Computed values

Formula  Space group  Method  Result
C13H11NO3S  P-1  r²SCAN+rVV10  mean net atomic charge of C from Bader analysis 0.06 e; mean net atomic charge of H from Bader analysis 0.07 e; mean net atomic charge of O from Bader analysis -0.72 e; mean net atomic charge of N from Bader analysis 0.31 e; mean net atomic charge of S from Bader analysis 0.26 e
Ga3MgSc4  R-3m  DFT (r2SCAN)  mean net atomic charge of Sc from Bader analysis 1.32 e; mean net atomic charge of Mg from Bader analysis 1.27 e; mean net atomic charge of Ga from Bader analysis -2.19 e
La2AsSe  R-3m  r²SCAN+rVV10  mean net atomic charge of La from Bader analysis 1.62 e; mean net atomic charge of As from Bader analysis -1.79 e; mean net atomic charge of Se from Bader analysis -1.44 e
Rh2VNb5  P-4m2  DFT (r2SCAN)  mean net atomic charge of Nb from Bader analysis 0.60 e; mean net atomic charge of V from Bader analysis 0.65 e; mean net atomic charge of Rh from Bader analysis -1.83 e
SnPd4As  Pnma  DFT (r2SCAN)  mean net atomic charge of Pd from Bader analysis -0.21 e; mean net atomic charge of Sn from Bader analysis 0.71 e; mean net atomic charge of As from Bader analysis 0.11 e
SnAlZn2Sr  I4mm  DFT (r2SCAN)  mean net atomic charge of Sr from Bader analysis 1.36 e; mean net atomic charge of Zn from Bader analysis -0.46 e; mean net atomic charge of Al from Bader analysis 0.65 e; mean net atomic charge of Sn from Bader analysis -1.09 e
C13H11Cl2N3O3  P21  r²SCAN+rVV10  mean net atomic charge of C from Bader analysis 0.31 e; mean net atomic charge of H from Bader analysis 0.28 e; mean net atomic charge of O from Bader analysis -1.23 e; mean net atomic charge of N from Bader analysis -1.00 e; mean net atomic charge of Cl from Bader analysis -0.23 e
InSrAsO  P63mc  DFT (r2SCAN)  mean net atomic charge of Sr from Bader analysis 1.57 e; mean net atomic charge of In from Bader analysis 1.01 e; mean net atomic charge of As from Bader analysis -1.16 e; mean net atomic charge of O from Bader analysis -1.42 e
CoMg30BaO32  P4/mmm  r²SCAN+U  mean net atomic charge of Ba from Bader analysis 1.36 e; mean net atomic charge of Mg from Bader analysis 1.74 e; mean net atomic charge of Co from Bader analysis 1.31 e; mean net atomic charge of O from Bader analysis -1.72 e
CrBa2Te3  Pnma  r²SCAN+rVV10  mean net atomic charge of Ba from Bader analysis 1.40 e; mean net atomic charge of Cr from Bader analysis 0.84 e; mean net atomic charge of Te from Bader analysis -1.21 e
KPtPaS3  Cmcm  DFT (r2SCAN)  mean net atomic charge of K from Bader analysis 0.84 e; mean net atomic charge of Pt from Bader analysis -0.25 e; mean net atomic charge of Pa from Bader analysis 2.22 e; mean net atomic charge of S from Bader analysis -0.93 e
Zr2NbIr  P4/mmm  DFT (r2SCAN)  mean net atomic charge of Zr from Bader analysis 1.21 e; mean net atomic charge of Nb from Bader analysis -0.30 e; mean net atomic charge of Ir from Bader analysis -2.12 e
cubic sodium aluminum hexahydride  -  DFT (r2SCAN)  mean net atomic charge of Na from Bader analysis 0.86 e; mean net atomic charge of Al from Bader analysis 2.37 e; mean net atomic charge of H from Bader analysis -0.83 e
FeB2  P63/mmc  DFT (r2SCAN)  mean net atomic charge of Fe from Bader analysis 0.40 e; mean net atomic charge of B from Bader analysis -0.20 e
B2 AlSc  -  DFT (r2SCAN)  mean net atomic charge of Sc from Bader analysis 1.28 e; mean net atomic charge of Al from Bader analysis -1.28 e
MgPdAu6  Fmmm  DFT (r2SCAN)  mean net atomic charge of Mg from Bader analysis 1.65 e; mean net atomic charge of Pd from Bader analysis -0.13 e; mean net atomic charge of Au from Bader analysis -0.25 e
Bi3ScSr  Pbcm  r²SCAN+rVV10  mean net atomic charge of Sr from Bader analysis 1.38 e; mean net atomic charge of Sc from Bader analysis 1.46 e; mean net atomic charge of Bi from Bader analysis -0.95 e
AuV4C2As  P-6m2  DFT (r2SCAN)  mean net atomic charge of V from Bader analysis 1.35 e; mean net atomic charge of Au from Bader analysis -0.88 e; mean net atomic charge of C from Bader analysis -1.80 e; mean net atomic charge of As from Bader analysis -0.93 e
Rh4ScCa2Sb3  P-4m2  DFT (r2SCAN)  mean net atomic charge of Ca from Bader analysis 1.42 e; mean net atomic charge of Sc from Bader analysis 1.50 e; mean net atomic charge of Rh from Bader analysis -0.97 e; mean net atomic charge of Sb from Bader analysis -0.16 e
HfLiRbSe3  Cmcm  r²SCAN+rVV10  mean net atomic charge of Rb from Bader analysis 0.81 e; mean net atomic charge of Li from Bader analysis 0.86 e; mean net atomic charge of Hf from Bader analysis 2.12 e; mean net atomic charge of Se from Bader analysis -1.26 e
ZrPu2Na3S6  C2/m  DFT (r2SCAN)  mean net atomic charge of Na from Bader analysis 0.87 e; mean net atomic charge of Pu from Bader analysis 1.72 e; mean net atomic charge of Zr from Bader analysis 2.10 e; mean net atomic charge of S from Bader analysis -1.36 e
SnSc4C2Sb  P-6m2  DFT (r2SCAN)  mean net atomic charge of Sc from Bader analysis 1.65 e; mean net atomic charge of Sn from Bader analysis -1.08 e; mean net atomic charge of C from Bader analysis -2.25 e; mean net atomic charge of Sb from Bader analysis -1.02 e
Ca2CrO7P  Cm  r²SCAN+U  mean net atomic charge of Ca from Bader analysis 1.66 e; mean net atomic charge of Cr from Bader analysis 2.15 e; mean net atomic charge of P from Bader analysis 3.88 e; mean net atomic charge of O from Bader analysis -1.33 e
HfTa(PO4)3  R3c  DFT (r2SCAN)  mean net atomic charge of Hf from Bader analysis 2.88 e; mean net atomic charge of Ta from Bader analysis 3.18 e; mean net atomic charge of P from Bader analysis 3.93 e; mean net atomic charge of O from Bader analysis -1.49 e